Calculated properties

Q: What does r2SCAN+rVV10 give for ruthenium(101̄0) grown on titanium disilicide (001) [Cmcm]?
A: The work of separation is 5.12 J/m², the shortest distance across is 2.31 Å and the contact potential is 0.279 eV.

Q: What does r2SCAN+rVV10 give for germanium(111) grown on yttrium orthosilicate (101̄)?
A: The work of separation is 1.05 J/m², the shortest distance across is 1.89 Å and the interface dipole is 1.12 eV.

Q: What does r2SCAN+rVV10 give for ruthenium(101̄0) grown on cubic tantalum nitride (100)?
A: The work of separation is 4.19 J/m², the shortest distance across is 2.33 Å and the contact potential is 1.69 eV.

Task: estimate the r2SCAN+rVV10 result for Ta₃AlC₂(0001) grown on rubidium telluride (111) (remark: this method failed a lab check: work of separation).
Answer: work of separation 1.16 J/m²

Task: estimate the r2SCAN+rVV10 result for tantalum diantimonide (201̄) grown on tetrairon nitride (100).
Answer: work of separation 2.77 J/m², shortest distance across 2.51 Å and contact potential 0.651 eV

Task: estimate the r2SCAN+rVV10 result for yttrium dodecaboride (100) grown on cubic zinc sulfide (100), coincidence cell 2 (remark: this method failed a lab check: work of separation).
Answer: work of separation 1.41 J/m²

Q: What does r2SCAN+rVV10 give for indium(001) grown on Hf₃Ge₂(100)?
A: The work of separation is 2.28 J/m², the shortest distance across is 2.79 Å and the contact potential is 0.494 eV.

Q: What does r2SCAN+rVV10 give for platinum(100) grown on magnesium indium sulfide (100) (remark: this method failed a lab check: work of separation)?
A: The work of separation is 2.25 J/m².

Task: estimate the r2SCAN+rVV10 result for ditantalum silicide (112) grown on tantalum pentoxide (100) (remark: this method failed a lab check: work of separation).
Answer: work of separation 2.03 J/m²

Task: estimate the r2SCAN+rVV10 result for the iron(110)/gallium oxide (010) (β-gallia type) interface (remark: this method failed a lab check: a work of adhesion's change between two substrates).
Answer: work of separation 2.68 J/m², work of adhesion (at most twice the metal's surface energy) 2.68 J/m² and contact angle 93.3 degrees

Task: estimate the r2SCAN+rVV10 result for platinum(110) grown on bismuth oxyselenide (103) (remark: this method failed a lab check: work of separation).
Answer: work of separation 1.95 J/m²

Q: What does r2SCAN+rVV10 give for Fm-3m NdS(100) on Im-3m W(110), fit 3?
A: The work of separation is 2.01 J/m², the shortest distance across is 2.55 Å and the contact potential is -2.67 eV.

Q: What does r2SCAN+rVV10 give for CoPt(001) grown on yttrium tantalate (001) (remark: this method failed a lab check: work of separation)?
A: The work of separation is 1.69 J/m².

Q: What does r2SCAN+rVV10 give for cubic strontium zirconate (110) grown on magnesium oxide (100), coincidence cell 2?
A: The work of separation is 0.752 J/m², the shortest distance across is 2.05 Å and the interface dipole is 0.264 eV.

Q: What does r2SCAN+rVV10 give for aluminum(110) grown on aluminum phosphide (110) (remark: this method failed a lab check: work of separation)?
A: The work of separation is 1.09 J/m².

Q: What does r2SCAN+rVV10 give for indium arsenide (110) grown on hexagonal molybdenum ditelluride (0001)?
A: The work of separation is 0.269 J/m², the shortest distance across is 3.51 Å and the interface dipole is 0.134 eV.